HSE06 on r2SCAN geometries predicts that an In atom (neighbours O at 2.15, 2.20, 2.23, 2.24 and 2.27 Å; H at 1.93 Å; nearest metal In at 3.15 Å; 1.93 Å from the defect) at interstitial H (charge -1; as H on metal; nearest metals In at 1.9 Å, In at 2.0 Å, In at 3.6 Å, In at 3.7 Å and In at 3.7 Å) in underdense amorphous InGaZnO4 of density 5.53 g/cm³ (remark: such values missed their lab check, which had only other elements; a learned potential made the glass; usually not the lowest form at this charge) has a QCC C_Q for In-115 of -133 MHz and a quadrupolar asymmetry parameter ηQ of 0.59.

LAK on r2SCAN geometries predicts that an In atom (with a share of the trapped electrons; neighbours O at 2.18, 2.19, 2.20 and 2.23 Å; nearest metal In at 2.86 Å; 1.82 Å from the defect) at an O vacancy (charge 0; the missing O was bonded to 3 In; nearest metals In at 1.8 Å, In at 1.8 Å, In at 2.5 Å, In at 3.4 Å and In at 3.7 Å) in amorphous In2O3 (remark: such values missed their lab check, which had only other elements; a learned potential made the glass) has a QCC C_Q for In-115 of 143 MHz and a quadrupolar asymmetry parameter ηQ of 0.85.